Calculated properties

Crystal, Symmetry, System, Method, "d(H–In) at the defect (64-atom host supercell, 1 k-point) [angstrom]"
zinc-blende CdTe, F-43m, "In on Cd's site next to interstitial H, charge 0, C3v symmetry", PBEsol at r²SCAN's lattice, 1.788